Computed values

r²SCAN+rVV10 gives the band of the antisymmetric Si-O stretch of O bonded to two Si (mixed with the rock of CH3 bonded to N; one mode per cell) at the reacting site after the step O-H* + SiMe3(NMe2) → O-SiMe2(NMe2)* + CH4 on amorphous SiO2 surface with 4.1 OH groups per nm² (1.5 nm² supercell) (remark: not checked against measurements; one small patch, and a learned potential made the glass; noisy force constants; the product may have lower forms) an I_IR per cell (E ⊥ surface) of 210 km/mol.

DFT (PBEsol) predicts that the band of the wag of SiH2 bonded to two Ge (one mode per cell) at the reacting site after the step SiH2(g) → SiH2* (at neighbouring atoms of two dimers in one row (bare Ge and bare Ge)) on clean Si(001)-2×1 (2.4 nm² cell) (remark: not checked against measurements; the product may have lower forms; rough, from few k-points) has an I_IR per cell (in-plane, x + y) of 520 km/mol.